Calculated properties

monoclinic B7HfTa2 (space group P2/m) | r²SCAN | magnetic moment 0.00 Bohr magnetons per atom
tetragonal CaN2Sn (space group I-42d) | r²SCAN | magnetic moment 0.00 Bohr magnetons per atom
HfNiBe4 (space group P-6m2) | r²SCAN | magnetic moment 0.00 Bohr magnetons per atom
monoclinic Mg2N5TaW (space group Cm) | r²SCAN | magnetic moment 0.00 Bohr magnetons per atom
monoclinic InLiSe4Zn2 (space group Pc) | r²SCAN | magnetic moment 0.00 Bohr magnetons per atom
RbPSe3 (space group P3121) | HSEsol | magnetic moment 0.00 Bohr magnetons per atom
cubic Cs2I6MnV (space group Fm-3m) | r2SCAN+U | magnetic moment 0.80 Bohr magnetons per atom
tetragonal LuSbZr (space group I4/mmm) | r²SCAN | magnetic moment 0.04 Bohr magnetons per atom
orthorhombic Cs2Pt3S4 (space group Fmmm) | GGA-PBE | magnetic moment 0.00 Bohr magnetons per atom
MnCoP (space group F-43m) | GGA-PBE | magnetic moment 0.00 Bohr magnetons per atom; vs lab value: MnCoP (Pnma): saturation moment per atom 1 μB (approximate)
CsMn2SnO6 (space group Pm) | GGA-PBE | magnetic moment 0.00 Bohr magnetons per atom
monoclinic FeO5S (space group C2/c) | r2SCAN+U | magnetic moment 0.00 Bohr magnetons per atom